formula & symmetry & system & method & remark & strain normal to the (10-10) plane [%] \\
\hline
ScGaN2 & R-3m & +1% biaxial strain in the (10-10) plane & PBE & - & -0.786 \\
ZrBaPI & R3m & (10-10)-plane biaxial strain: -1.6% & PBEsol & - & 1.693 \\
WTaC$_{2}$ & R-3m & (10-10)-plane biaxial strain: -4.5% & PBE & - & 4.045 \\
YSc2InN4 & R-3m & +1% biaxial strain in the (10-10) plane & PBEsol & - & -0.563 \\
PtRh & R-3m & (10-10)-plane biaxial strain: -4.5% & PBEsol & - & 5.497 \\
MoZrN$_{2}$ & R-3m & (10-10)-plane biaxial strain: -0.75% & PBE & - & 0.846 \\
Ga2TeS & R-3m & +0.5% biaxial strain in the (10-10) plane & r2SCAN & - & -0.458 \\
Ti2C & R-3m & -1.5% biaxial strain in the (10-10) plane & PBEsol & - & 0.868 \\
Ta4MoC5 & R-3m & +0.75% biaxial strain in the (10-10) plane & PBEsol & - & -0.523 \\
Zr$_{5}$CN$_{4}$ & R-3m & (10-10)-plane biaxial strain: +1.6% & PBEsol & - & -1.166 \\
AlGaPSb & R3m & (10-10)-plane biaxial strain: -1.5% & PBEsol & - & 0.990 \\
Mo2Ru3 & R-3m & +2% biaxial strain in the (10-10) plane & PBE & - & -1.836 \\
CuPt-ordered In$_{2}$AsSb & R3m & (10-10)-plane biaxial strain: +1.5% & PBEsol & - & -1.173 \\
AlInCu$_{2}$O$_{4}$ & P-3m1 & (10-10)-plane biaxial strain: -1.5% & PBEsol & doubtful & 1.476 \\
GaAu$_{4}$La$_{2}$Sb & R-3m & (10-10)-plane biaxial strain: -1.2% & PBEsol & - & 2.280 \\
AuPd & R-3m & (10-10)-plane biaxial strain: -1% & PBEsol & - & 1.224 \\